Computed values

Ni (Fm-3m) (+0.75% biaxial strain in the (001) plane) was studied in MEAM (force field), where its E_strain equals 0.899 meV/atom and its average in-plane stress (tensile positive) equals 1.751 GPa.